First-principles data

According to MS2, Co1 Cu3 (space group #65) (+3% biaxial strain in the (001) plane) has a mean Fermi velocity of 5.983 10⁵ m/s and a largest spin moment on one atom of 1.856 μB.

According to PBE, CrB-type CaSi (remark: doubtful) has a mean Fermi velocity of 3.442 10⁵ m/s.

At the PBE level, RuSi (space group P63/mmc) (started as NiAs type) (remark: doubtful) shows a mean Fermi velocity of 2.456 10⁵ m/s.

At the WC level, Ag1 Al1 Co1 Ti1 (space group #99) (remark: doubtful) shows a mean Fermi velocity of 2.472 10⁵ m/s.

According to PBE, TiNbAl2 (space group P4/mmm) (remark: doubtful) has a mean Fermi velocity of 3.686 10⁵ m/s.

According to PBEsol, hcp Cd (-4.5% biaxial strain in the (10-10) plane, other dimensions held) (remark: doubtful) has a mean Fermi velocity of 13.44 10⁵ m/s and an energy relative to the unstrained cell of 48.37 meV/atom.

According to LDA, ZrSe (space group P63/mmc) (remark: doubtful) has a mean Fermi velocity of 3.815 10⁵ m/s.

At the r2SCAN level, SnCdSe2 (space group P4/mmm) (+2.4% uniaxial strain along [001], other dimensions held) (remark: doubtful) shows a mean Fermi velocity of 6.950 10⁵ m/s.

According to PW91, TlGaTe2 (space group R-3m) (remark: doubtful) has a mean Fermi velocity of 5.965 10⁵ m/s.

According to PBEsol, Ag1 Ni1 (space group #187) has a mean Fermi velocity of 2.860 10⁵ m/s.

At the PBE level, In2 N1 Sb1 (space group #160) (remark: doubtful) shows a mean Fermi velocity of 5.011 10⁵ m/s.

At the revTPSS level, Al1 Bi1 Ga1 N1 (space group #25) (remark: doubtful) shows a mean Fermi velocity of 7.280 10⁵ m/s.

At the RPBE level, AuCu3-type LaBi$_{3}$ (remark: doubtful) shows a mean Fermi velocity of 7.733 10⁵ m/s.

At the optB88-vdW level, Cd1 Sb1 (space group #123) (on the lattice of InSb) (remark: doubtful) shows a mean Fermi velocity of 9.753 10⁵ m/s.

At the PBE level, Mg1 Pb1 (space group #51) (+3% biaxial strain in the (001) plane) (remark: doubtful) shows a mean Fermi velocity of 10.60 10⁵ m/s and an energy relative to the unstrained cell of 7.429 meV/atom.

According to vdW-DF-cx, dhcp Au has a mean Fermi velocity of 12.98 10⁵ m/s.

According to WC, MoSiC2 (space group P3m1) (+1% biaxial strain in the (10-10) plane) has a mean Fermi velocity of 3.458 10⁵ m/s.

At the PBEsol level, ZnCdAl (space group P4mm) (remark: doubtful) shows a mean Fermi velocity of 10.46 10⁵ m/s.

At the vdW-DF-cx level, 1T-NbTe$_{2}$ (space group #164) (remark: doubtful) shows a mean Fermi velocity of 4.554 10⁵ m/s.

According to PBE, Ag1 Cu2 Pd1 (space group #123) (remark: doubtful) has a mean Fermi velocity of 8.249 10⁵ m/s.

According to PBE, ordered TiSi$_{0.5}$Ge$_{0.5}$ (space group #12) (-1% biaxial strain in the (001) plane) (remark: doubtful) has a mean Fermi velocity of 3.719 10⁵ m/s.

According to PBEsol, half-Heusler ErNiSb (space group #216) (-2.25% biaxial strain in the (001) plane) has a mean Fermi velocity of 0.923 10⁵ m/s, a largest spin moment on one atom of 2.640 μB, an energy relative to the unstrained cell of 14.18 meV/atom and a mean in-plane stress, positive in tension of -5.183 GPa.

At the WC level, α′-Ag$_{3}$In (remark: doubtful) shows a mean Fermi velocity of 12.49 10⁵ m/s.

At the PBE level, Al1 Au1 Se2 (space group #156) (remark: doubtful) shows a mean Fermi velocity of 3.306 10⁵ m/s.